Simulation summary

Q: What does ωB97M-V/SMD//B3LYP-D4 give for the aqueous-phase H₂O₂ oxidation of the Ge-Ge bond in a Ge(SiH₃)₂(OH)-GeH₃ cluster representing SiGe (3 further explicit waters, etchant at 1 mol/L, one-step oxidation) (remark: this method missed its lab check)?
A: The transition-state Gibbs free energy relative to separated reactants, formation of 2 Ge-O bonds with Ge-Ge and O-O cleavage at 25 °C is 149.0 kJ/mol.